Task: estimate the DFT-HSE06 result for Cd on Ga's site next to a vacancy of N in wurtzite GaN in P63mc (charge +1, spin 1/2, about Cs symmetry, nucleus: Ga with 4 N at 1.93 to 1.98 Å, 5.45 Å from the atom with the most spin, mean of 2 alike) (remark: this charge is never the stable one; rough, as it's sensitive to the k-mesh; the isotropic part lacks core polarization).
Answer: isotropic hyperfine parameter a(⁶⁹Ga) 17.6 MHz and ⁶⁹Ga anisotropic hyperfine parameter b (A∥ = a + 2b) 1.71 MHz

Q: What does DD-PBE0 on HSE06 geometries give for a Ge–N defect pair (Ge(Ga)–N(O)) in β-Ga2O3 (charge +1, spin 1/2, on the Ga site with 4 O at a mean 1.84 Å and the O site with 3 Ga at a mean 1.87 Å, about C1 symmetry, nucleus: Ga with 4 O at 1.83 to 1.86 Å, 3.42 Å from the atom with the most spin) (remark: the isotropic part lacks core polarization)?
A: The isotropic hyperfine parameter a(⁶⁹Ga) is -7.17 MHz and the ⁶⁹Ga anisotropic hyperfine parameter b (A∥ = a + 2b) is 0.39 MHz.